Calculations on Hf4MnCu (P4/mmm) with GGA-PBEsol yield a formation energy of -0.08 eV per atom. Calculations on Ta6C (P-31m) with MACE-MPA-0 (machine-learned potential) yield a formation energy of -0.08 eV per atom. With r²SCAN, we obtain for Cd4Pd6SnPb intermetallic (C2/m) a formation energy of -0.42 eV per atom. Calculations on Ru2NiAl intermetallic (P4/mmm) with r²SCAN yield a formation energy of -0.25 eV per atom. Calculations on PbZrP2O8 (C2/m) with GGA-PBEsol yield a formation energy of -2.54 eV per atom. With MACE-MPA-0 (machine-learned potential), we obtain for the thallium indium oxide TlInO2 (Ima2) a formation energy of -1.27 eV per atom. With r2SCAN+rVV10, we obtain for MgSiS3 (C2/c) (remark: doubtful: it includes the strain energy of another functional's geometry) a formation energy of -1.14 eV per atom. With rev-vdW-DF2, we obtain for the hafnium tin platinum selenide HfSnPt2Se8 (P2/m) a formation energy of -0.57 eV per atom. Calculations on the potassium magnesium lead iodide K2MgPbI6 (Fm-3m) with r²SCAN yield a formation energy of -1.32 eV per atom. With PET-OMat-S (machine-learned potential), we obtain for Co4IrRhSi2 (P-4m2) a formation energy of -0.25 eV per atom. Calculations on the titanium manganese cobalt silicide TiMnCo4Si2 (P4/nmm) with GGA-PBEsol yield a formation energy of -0.60 eV per atom. Calculations on HgSiSe (P3m1) with DFT-LDA (remark: doubtful: it includes the strain energy of another functional's geometry) yield a formation energy of 0.00 eV per atom. With MACE-MPA-0 (machine-learned potential), we obtain for W2Se (C2/m) a formation energy of 0.14 eV per atom. With HSE, we obtain for Zr2Nb2Ge3 (C2/m) a formation energy of -0.53 eV per atom. Calculations on the titanium vanadium silicide TiVSi (P4/nmm) with MACE-MPA-0 (machine-learned potential) yield a formation energy of -0.69 eV per atom. Calculations on CdSn2Se2Te (I4/mmm) with WC (remark: doubtful: it includes the strain energy of another functional's geometry) yield a formation energy of -0.38 eV per atom. Calculations on Y2Cr2C3 (C2/m) with GGA-PBEsol yield a formation energy of -0.39 eV per atom. Calculations on perovskite-type Mn4C with GGA-PBEsol (remark: doubtful) yield a formation energy of -0.05 eV per atom. With r²SCAN, we obtain for MnFe3Co3 (Fmm2) a formation energy of -0.07 eV per atom. Calculations on Pt5Al7 intermetallic (Amm2) with SG4 yield a formation energy of -0.72 eV per atom. Calculations on the niobium silicide NbSi (P63/mmc) with rSCAN (remark: doubtful: it includes the strain energy of another functional's geometry) yield a formation energy of -0.33 eV per atom. Calculations on Mn2FePtNi2 intermetallic (P4mm) with WC (remark: doubtful: it includes the strain energy of another functional's geometry) yield a formation energy of -0.01 eV per atom. Calculations on Ba2Ag2Bi2Se3S3 (Pm) with GGA-PBEsol yield a formation energy of -0.89 eV per atom. With DFT-LDA, we obtain for Sr4Sb2O (I4mm) (remark: doubtful) a formation energy of -1.86 eV per atom. Calculations on NaBe2Zn2P3 (R-3m) (R-3m order with 100% unlike pairs) with r²SCAN yield a formation energy of -0.36 eV per atom. Calculations on CdSiAs2 (Ama2) with r²SCAN yield a formation energy of -0.09 eV per atom. Measurements on CdSiAs2 (I-42d) find a formation enthalpy of -74.5 kJ/mol. Calculations on Hg2MnPN4 (Fmm2) with r²SCAN yield a formation energy of 0.14 eV per atom. With PET-OMat-S (machine-learned potential), we obtain for the lutetium zirconium nitride LuZrN2 (P4/mmm) a formation energy of -1.89 eV per atom. Calculations on Hg3PdGa2Al3 intermetallic (P-62m) with r2SCAN-L yield a formation energy of 0.04 eV per atom. With HSE, we obtain for the scandium carbide ScC2 (C2/m) a formation energy of -0.36 eV per atom. Calculations on the hafnium molybdenum tantalum silicide HfMoTa2Si4 (Pmmm) with r²SCAN yield a formation energy of -0.21 eV per atom. Calculations on Sn2N3O10 (Cm) with DFT-LDA (remark: doubtful: it includes the strain energy of another functional's geometry) yield a formation energy of -0.97 eV per atom.